First-principles data

crystal & space group & case & theory & remark & energy change of the overall reaction per etched atom [eV] \\
\hline
solid AlF$_{3}$ & R-3c & etch reaction AlF3(s) + 2 NH3(g) → AlF3(NH3)2(g) & r2SCAN+rVV10 & - & 0.59 \\
β-ZrF4(100) & - & reaction Zr* + 4 F* + Hhfac(g) → Zr vacancy + ZrF3(hfac)(g) + HF(g) at a top Zr atom (originally bonded to 6 F), 1.54 nm² cell & HSE06-D3(BJ)//r2SCAN+rVV10 & r2SCAN+rVV10 missed its lab check on which materials etch & 3.03 \\
Cl-terminated (-111) surface of monoclinic HfO$_{2}$ with 9.2 Cl atoms per nm² & - & reaction Hf* + 4 Cl* + Hdmae(g) → Hf vacancy + HfCl3(dmae)(g) + HCl(g) (dmae = 2-dimethylaminoethoxide) at a top Hf atom (originally bonded to 4 O and 3 Cl), 1.31 nm² cell & ωB97M-V//r2SCAN+rVV10 & r2SCAN+rVV10 missed its lab check on which materials etch; includes the strain of a crowded layer; may include a rearrangement of the surface & 1.14 \\
HfF4(100) & - & reaction Hf* + 4 F* + 3 Hhfac(g) → Hf vacancy + HfF(hfac)3(g) + 3 HF(g) at a top Hf atom (originally bonded to 6 F), 1.52 nm² cell & RPBE//r2SCAN+rVV10 & r2SCAN+rVV10 missed its lab check on which materials etch & 1.63 \\
fluorinated wurtzite ZnO(10-10), with 11.9 F per nm² & - & reaction Zn* + 2 F* + 2 Sn(acac)2(g) → Zn vacancy + Zn(acac)2(g) + 2 SnF(acac)(g) at a top Zn atom (originally bonded to 4 F and 1 O), 1.34 nm² cell & ωB97M-V//r2SCAN+rVV10 & r2SCAN+rVV10 missed its lab check on which materials etch; the surface is metastable, as it has a lower form & 1.22 \\
fluorinated (-111)-oriented slab of monoclinic ZrO$_{2}$ with 18.0 × 10¹⁴ fluorine atoms per cm² & - & reaction Zr* + 4 F* + 3 CH4(g) → Zr vacancy + ZrF(CH3)3(g) + 3 HF(g) at a top Zr atom (originally bonded to already come out onto the surface, 6.4 Å from its site, and has 6 F), in a rebuilt form of the surface, 1.33 nm² cell & ωB97M-V//r2SCAN+rVV10 & r2SCAN+rVV10 missed its lab check on which materials etch; the surface has many rebuilt forms, and lower ones may exist; the surface is metastable, as it has a lower form & 9.82 \\
amorphous HfOF$_{2}$ & - & reaction Hf* + 4 F* + 2 SiCl4(g) → Hf vacancy + HfF2Cl2(g) + 2 SiFCl3(g) at a top Hf atom (originally bonded to 6 F), 1.39 nm² cell & ωB97M-V//r2SCAN+rVV10 & r2SCAN+rVV10 missed its lab check on which materials etch; one site of one small amorphous model & 2.38 \\
solid Al$_{2}$O$_{3}$ & R-3c & etch reaction 1/2 Al2O3(s) + 3 CH3OH(g) → Al(OCH3)3(g) + 1.5 H2O(g) & ωB97M-V//r2SCAN+rVV10 & only r2SCAN+rVV10 has a lab check's verdict & 2.47 \\
amorphous HfF$_{4}$ & - & reaction Hf* + 4 F* + SiCl4(g) → Hf vacancy + HfF3Cl(g) + SiFCl3(g) at a top Hf atom (originally bonded to 6 F), 1.39 nm² cell & r2SCAN+rVV10 & this method missed its lab check on which materials etch; one site of one small amorphous model & 2.63 \\
LaF3(0001) & - & reaction La* + 3 F* + Al(CH3)3(g) → La vacancy + LaF2(CH3)(g) + AlF(CH3)2(g) at a top La atom (originally bonded to 9 F), 1.33 nm² cell & rev-vdW-DF2//r2SCAN+rVV10 & r2SCAN+rVV10 missed its lab check on which materials etch & 6.04 \\
(010) YF$_{3}$ & - & reaction Y* + 3 F* + 2 HCl(g) → Y vacancy + YFCl2(g) + 2 HF(g) at a top Y atom (originally bonded to 8 F), 1.66 nm² cell & ωB97M-V//r2SCAN+rVV10 & r2SCAN+rVV10 missed its lab check on which materials etch & 6.69 \\
InF3(01-12) & - & reaction In* + 3 F* + C2H6(g) → In vacancy + InF2(C2H5)(g) + HF(g) at a top In atom (originally bonded to 6 F), 1.17 nm² cell & rev-vdW-DF2//r2SCAN+rVV10 & r2SCAN+rVV10 missed its lab check on which materials etch & 4.64 \\
solid GaF$_{3}$ & R-3c & etch reaction GaF3(s) + 3 CH3OH(g) → Ga(OCH3)3(g) + 3 HF(g) & ωB97M-V//r2SCAN+rVV10 & only r2SCAN+rVV10 has a lab check's verdict & 3.55 \\